First-principles data

r2SCAN run on BiPdSe (space group P213) finished: critical temperature for superconductivity with Coulomb parameter μ* = 0.10 = 0.51 K, critical temperature for superconductivity with Coulomb parameter μ* = 0.16 = 0.00 K
r2SCAN run on Rh6SnSb (space group Fm-3m) finished: critical temperature for superconductivity with Coulomb parameter μ* = 0.10 = 1.5 K, critical temperature for superconductivity with Coulomb parameter μ* = 0.16 = 0.35 K
r2SCAN run on B2CNi2Th (space group I4/mmm) finished: critical temperature for superconductivity with Coulomb parameter μ* = 0.10 = 9.7 K, critical temperature for superconductivity with Coulomb parameter μ* = 0.16 = 5.4 K
r2SCAN run on B2 AgMg finished: critical temperature for superconductivity with Coulomb parameter μ* = 0.10 = 0.00 K, critical temperature for superconductivity with Coulomb parameter μ* = 0.16 = 0.00 K
r2SCAN run on AsPd6Sn2 (space group P-62m) finished: critical temperature for superconductivity with Coulomb parameter μ* = 0.10 = 0.00 K, critical temperature for superconductivity with Coulomb parameter μ* = 0.16 = 0.00 K
r2SCAN run on L12 InPt3 finished: critical temperature for superconductivity with Coulomb parameter μ* = 0.10 = 0.64 K, critical temperature for superconductivity with Coulomb parameter μ* = 0.16 = 0.12 K
PBEsol with spin–orbit coupling run on Pt3Te2 (space group R32) finished: critical temperature for superconductivity with Coulomb parameter μ* = 0.10 = 0.00 K, critical temperature for superconductivity with Coulomb parameter μ* = 0.16 = 0.00 K
r2SCAN run on HfN4Y3 (space group Cmmm) finished: critical temperature for superconductivity with Coulomb parameter μ* = 0.10 = 0.41 K, critical temperature for superconductivity with Coulomb parameter μ* = 0.16 = 0.00 K
PBEsol with spin–orbit coupling run on AsCuGeTe (space group R3m) finished: critical temperature for superconductivity with Coulomb parameter μ* = 0.10 = 0.00 K, critical temperature for superconductivity with Coulomb parameter μ* = 0.16 = 0.00 K
PBEsol with spin–orbit coupling run on GeIr2Mg4Si (space group P-6m2) finished: critical temperature for superconductivity with Coulomb parameter μ* = 0.10 = 0.00 K, critical temperature for superconductivity with Coulomb parameter μ* = 0.16 = 0.00 K
r2SCAN run on N4TaTi3 (space group Pm-3m) finished: critical temperature for superconductivity with Coulomb parameter μ* = 0.10 = 25 K, critical temperature for superconductivity with Coulomb parameter μ* = 0.16 = 18 K
PBEsol with spin–orbit coupling run on Y2BiSb (space group R-3m) finished: critical temperature for superconductivity with Coulomb parameter μ* = 0.10 = 0.00 K, critical temperature for superconductivity with Coulomb parameter μ* = 0.16 = 0.00 K
r2SCAN run on GaZr2 (space group I4/mcm) finished: critical temperature for superconductivity with Coulomb parameter μ* = 0.10 = 2.7 K, critical temperature for superconductivity with Coulomb parameter μ* = 0.16 = 0.93 K
PBEsol with spin–orbit coupling run on Hf2Ni (space group I4/mcm) finished: critical temperature for superconductivity with Coulomb parameter μ* = 0.10 = 0.69 K, critical temperature for superconductivity with Coulomb parameter μ* = 0.16 = 0.13 K
r2SCAN run on In2NTi2 (space group R-3m) finished: critical temperature for superconductivity with Coulomb parameter μ* = 0.10 = 5.3 K, critical temperature for superconductivity with Coulomb parameter μ* = 0.16 = 2.1 K
r2SCAN run on MgZr2 (space group R-3m) finished: critical temperature for superconductivity with Coulomb parameter μ* = 0.10 = 2.1 K, critical temperature for superconductivity with Coulomb parameter μ* = 0.16 = 0.74 K
r2SCAN run on Nb5Sb4 (space group I4/m) finished: critical temperature for superconductivity with Coulomb parameter μ* = 0.10 = 0.39 K, critical temperature for superconductivity with Coulomb parameter μ* = 0.16 = 0.00 K
r2SCAN run on B4NbZr (space group P6/mmm) finished: critical temperature for superconductivity with Coulomb parameter μ* = 0.10 = 1.1 K, critical temperature for superconductivity with Coulomb parameter μ* = 0.16 = 0.00 K
PBEsol with spin–orbit coupling run on Al2Sn2Sr3 (space group Immm) finished: critical temperature for superconductivity with Coulomb parameter μ* = 0.10 = 0.00 K, critical temperature for superconductivity with Coulomb parameter μ* = 0.16 = 0.00 K
r2SCAN run on PdPt2Sc (space group P4/mmm) finished: critical temperature for superconductivity with Coulomb parameter μ* = 0.10 = 0.00 K, critical temperature for superconductivity with Coulomb parameter μ* = 0.16 = 0.00 K
r2SCAN run on Al3Sc (space group P6_3/mmc) finished: critical temperature for superconductivity with Coulomb parameter μ* = 0.10 = 1.0 K, critical temperature for superconductivity with Coulomb parameter μ* = 0.16 = 0.14 K
r2SCAN run on Ti5Si3 (space group P63/mcm) finished: critical temperature for superconductivity with Coulomb parameter μ* = 0.10 = 0.00 K, critical temperature for superconductivity with Coulomb parameter μ* = 0.16 = 0.00 K
PBEsol with spin–orbit coupling run on AlIrRhY2 (space group Imm2) finished: critical temperature for superconductivity with Coulomb parameter μ* = 0.10 = 0.96 K, critical temperature for superconductivity with Coulomb parameter μ* = 0.16 = 0.19 K
r2SCAN run on La3SnO (space group Pm-3m) finished: critical temperature for superconductivity with Coulomb parameter μ* = 0.10 = 5.4 K, critical temperature for superconductivity with Coulomb parameter μ* = 0.16 = 3.1 K